First-principles data

Os₂Al₃ [I4/mmm], freestanding 2.12 nm thick membrane with (001) surface orientation, made, slab of 15 atomic layers cleaved to leave Al 1.26 Å above the underlying Os plane on each face
functional: RPBE on rescaled r2SCAN geometries
remark: this method missed its lab check on elements' work functions
work function: 3.17 eV

Cu₃Al [Pmmn], unsupported nanowire of diameter 0.47 nm with its axis along [100], made, a shorter than b, 6 atoms per repeat, as Al₂Cu₄
functional: RPBE on rescaled r2SCAN geometries
remark: this method missed its lab check on elements' work functions
work function: 3.86 eV

initially bare TiN(100), after adsorbing 1.4 I per nm², 0.71 nm² cell
functional: r2SCAN+rVV10
work function: 4.57 eV
change in work function from the unmodified surface: 1.77 eV

atomic Si adsorbed on the Al/Cu-terminated (001) surface of η2-CuAl (axis setting b < c < a), periodic surface cell of 1.23 square nanometres
functional: rev-vdW-DF2
work function at a coverage of 0.8 per nm²: 4.36 eV
mean Bader partial charge summed over each adsorbate, at 0.8 adsorbates per square nanometer: -1.18 e
work function at a coverage of 2.4 per nm²: 4.66 eV
mean Bader partial charge summed over each adsorbate, at 2.4 adsorbates per square nanometer: -1.11 e
work function at a coverage of 4.1 per nm²: 4.84 eV
mean Bader partial charge summed over each adsorbate, at 4.1 adsorbates per square nanometer: -1.02 e

palladium monosilicide [Pnma], freestanding 0.52 nm thick membrane with (010) surface orientation, made, 3-atomic-layer-thick film
functional: r2SCAN
remark: this method missed its lab check on elements' work functions
work function: 4.61 eV

CoSi₂(111) (Si/Co/Si trilayer termination) + 3.6 Cl/nm² (adsorbed on the bare surface), in-plane supercell area: 1.10 nm2
functional: RPBE//r2SCAN+rVV10
work function: 5.33 eV
change in work function from the unmodified surface: 0.28 eV

metallic silver [Fm3̄m], freestanding 0.71 nm thick membrane with (111) surface orientation, made, 3-atomic-layer slab, ordered O adsorption on the top side at a coverage of 6.9 × 10¹⁴ atoms/cm²
functional: PBEsol on rescaled r2SCAN geometries
remark: this method missed its lab check on elements' work functions
average work function of the top and bottom surfaces: 5.57 eV

Cl adsorbed on clean Co(0001), coverage 1.6 nm⁻², in-plane supercell area: 0.63 nm2
functional: r2SCAN+rVV10
remark: this method missed its lab check on level shifts
work function: 5.05 eV
change in work function from the unmodified surface: -0.02 eV

ZrN(100), bare before modification, with each of 1.2 N per nm² replaced by 2 O, in-plane supercell area: 0.84 nm2
functional: r2SCAN+rVV10
work function: 2.81 eV
change in work function from the unmodified surface: 0.52 eV

initially bare Rh(100), after adsorbing 0.9 N per nm², 1.15 nm² cell
functional: r2SCAN+rVV10
remark: its electronic state is in doubt; this method missed its lab check on level shifts
work function: 5.25 eV
change in work function from the unmodified surface: 0.05 eV

dinickel silicide [Pnma], unsupported nanowire of diameter 0.64 nm with its axis along [100], made, modeled as a periodic Ni₁₀Si₅ cell of 15 atoms
functional: PBEsol on rescaled r2SCAN geometries
remark: this method missed its lab check on elements' work functions; partly reconstructed from the ideal cut
work function: 4.76 eV

adlayer of EtCp on Al-terminated NiAl(100), periodic surface cell of 1.0 square nanometres
functional: rev-vdW-DF2
work function at a coverage of 1.0 per nm²: 3.69 eV
mean Bader partial charge summed over each adsorbate, at 1.0 adsorbates per square nanometer: -2.08 e
work function at a coverage of 2.0 per nm²: 3.38 eV
mean Bader partial charge summed over each adsorbate, at 2.0 adsorbates per square nanometer: -2.07 e
work function at a coverage of 3.0 per nm²: 3.56 eV
mean Bader partial charge summed over each adsorbate, at 3.0 adsorbates per square nanometer: -2.04 e

elemental tantalum [Im3̄m], unsupported nanowire of diameter 1.54 nm with its axis along [110], made, periodic cell containing 48 atoms
functional: PBEsol on rescaled r2SCAN geometries
remark: this method missed its lab check on elements' work functions
work function: 3.96 eV

tantalum monoarsenide [I4₁md], freestanding 0.59 nm thick membrane with (001) surface orientation, made, asymmetric slab of 4 atomic layers, ordered H adlayer (8.4 atoms/nm²) on the Ta-terminated top surface
functional: PBEsol on rescaled r2SCAN geometries
remark: this method missed its lab check on elements' work functions
average work function of the top and bottom surfaces: 5.14 eV

an adlayer of SiF on Ir(100), 1.19 nm² cell
functional: rev-vdW-DF2
work function at a coverage of 0.8 per nm²: 5.98 eV
mean Bader partial charge summed over each adsorbate, at 0.8 adsorbates per square nanometer: 0.77 e
work function at a coverage of 5.0 per nm²: 6.48 eV
mean Bader partial charge summed over each adsorbate, at 5.0 adsorbates per square nanometer: 0.86 e
work function at a coverage of 7.6 per nm²: 6.59 eV
mean Bader partial charge summed over each adsorbate, at 7.6 adsorbates per square nanometer: 0.96 e

molybdenum monophosphide [P6̄m2], freestanding 3.02 nm thick membrane with (0001) surface orientation, made, ordered array of 5.5 fluorine adatoms per nm² on the upper face of 19 atomic layers ending in molybdenum on both sides
functional: RPBE on rescaled r2SCAN geometries
remark: this method missed its lab check on elements' work functions
average work function of the top and bottom surfaces: 4.22 eV